Relaxed structures from a DFT study of the reaction CH3* + H* → CH4(g) (recombinative desorption) at neighbouring atoms of two dimers in one row (Ge-CH3 and Sn-H) on otherwise H-covered Ge(001)-2×1

They can include metastable forms and reference structures, such as a clean host or a free molecule. Learned potentials proposed many of the starting structures, and made any amorphous part.

A slab (CGe111H50Sn), relaxed in r2SCAN+rVV10 with the first 64 atoms held:
163
Lattice="16.001 0 0 0 16.001 0 0 0 27.5" pbc="T T F"
H 2 0.829 6
H 6 0.829 6
H 10.001 0.829 6
H 14.001 0.829 6
H 2 3.171 6
H 6 3.171 6
H 10.001 3.171 6
H 14.001 3.171 6
H 2 4.829 6
H 6 4.829 6
H 10.001 4.829 6
H 14.001 4.829 6
H 2 7.171 6
H 6 7.171 6
H 10.001 7.171 6
H 14.001 7.171 6
H 2 8.83 6
H 6 8.83 6
H 10.001 8.83 6
H 14.001 8.83 6
H 2 11.172 6
H 6 11.172 6
H 10.001 11.172 6
H 14.001 11.172 6
H 2 12.83 6
H 6 12.83 6
H 10.001 12.83 6
H 14.001 12.83 6
H 2 15.172 6
H 6 15.172 6
H 10.001 15.172 6
H 14.001 15.172 6
Ge 2 2 7
Ge 6 2 7
Ge 10.001 2 7
Ge 14.001 2 7
Ge 2 6 7
Ge 6 6 7
Ge 10.001 6 7
Ge 14.001 6 7
Ge 2 10.001 7
Ge 6 10.001 7
Ge 10.001 10.001 7
Ge 14.001 10.001 7
Ge 2 14.001 7
Ge 6 14.001 7
Ge 10.001 14.001 7
Ge 14.001 14.001 7
Ge 0 2 8.414
Ge 4 2 8.414
Ge 8.001 2 8.414
Ge 12.001 2 8.414
Ge 0 6 8.414
Ge 4 6 8.414
Ge 8.001 6 8.414
Ge 12.001 6 8.414
Ge 0 10.001 8.414
Ge 4 10.001 8.414
Ge 8.001 10.001 8.414
Ge 12.001 10.001 8.414
Ge 0 14.001 8.414
Ge 4 14.001 8.414
Ge 8.001 14.001 8.414
Ge 12.001 14.001 8.414
Ge 4.028 0.002 9.817
Ge 7.973 -0.001 9.825
Ge 15.971 0.002 9.819
Ge 4.03 4 9.818
Ge 7.969 4.001 9.82
Ge 12.037 4.001 9.818
Ge 15.972 3.999 9.819
Ge 4.029 7.999 9.818
Ge 7.974 8.004 9.829
Ge 12.027 8.003 9.829
Ge 15.97 7.999 9.819
Ge 4.035 12.001 9.824
Ge 7.97 11.999 9.828
Ge 12.027 11.998 9.832
Ge 15.968 12.001 9.822
Ge 12.032 15.999 9.823
Ge 2 0.001 11.146
Ge 2 4 11.147
Ge 10.004 4.001 11.138
Ge 2 8 11.146
Ge 2 12.001 11.146
Ge 9.998 8.017 11.175
Ge 9.992 11.998 11.172
Ge 10.003 15.992 11.158
Ge 5.995 0.007 11.308
Ge 14.006 0.004 11.313
Ge 5.996 3.998 11.312
Ge 14.006 3.998 11.315
Ge 5.996 7.995 11.312
Ge 14.005 7.997 11.316
Ge 6.003 12.001 11.328
Ge 14.003 12.002 11.323
Ge 2.001 2 12.509
Ge 10.006 2.004 12.501
Ge 2.001 6 12.509
Ge 10.009 6.002 12.509
Ge 2 10 12.507
Ge 1.999 14.002 12.508
Ge 10.002 13.99 12.541
Ge 10.018 10.013 12.574
Ge 6.001 2.003 12.776
Ge 14.003 2 12.778
Ge 5.996 5.995 12.773
Ge 14.006 5.995 12.775
Ge 5.991 9.987 12.779
Ge 14.012 9.994 12.777
Ge 5.993 14.017 12.772
Ge 14.005 14.011 12.776
Ge 0.119 2 14.068
Ge 3.884 2 14.068
Ge 8.122 2.019 14.054
Ge 11.885 2.002 14.064
Ge 0.119 5.999 14.068
Ge 3.883 5.998 14.067
Ge 8.109 5.975 14.06
Ge 11.894 5.995 14.065
Ge 8.074 9.931 14.107
Ge 0.123 9.999 14.068
Ge 3.879 9.998 14.066
Ge 11.929 10.004 14.108
Ge 0.119 14.003 14.067
Ge 3.881 14.004 14.065
Ge 11.904 14.002 14.083
Ge 8.088 14.052 14.075
Ge 0.753 0 15.33
Ge 3.248 0.001 15.329
Ge 8.749 0.038 15.314
Ge 11.245 0.007 15.328
Ge 0.754 4 15.329
Ge 3.249 4 15.329
Ge 8.755 3.996 15.322
Ge 11.249 4 15.328
Ge 8.746 7.945 15.347
Ge 0.754 7.999 15.329
Ge 3.25 7.998 15.329
Ge 11.263 7.987 15.33
Ge 0.755 12.002 15.326
Ge 3.252 12.002 15.324
Ge 11.392 12.008 15.399
Sn 8.694 12.005 15.622
H 0.217 0 16.772
H 3.785 0 16.771
H 8.212 0.041 16.755
H 11.774 0.021 16.773
H 0.218 4 16.771
H 3.785 4.001 16.771
H 8.213 3.992 16.761
H 11.786 3.999 16.77
H 0.219 7.999 16.771
H 3.787 8 16.77
H 11.808 7.955 16.768
H 0.222 12 16.769
H 3.788 12.002 16.766
H 12.107 12.022 16.763
H 10.179 9.958 17.903
H 8.504 9.829 18.491
C 9.545 9.598 18.713
H 9.666 8.521 18.81
H 9.837 10.087 19.64
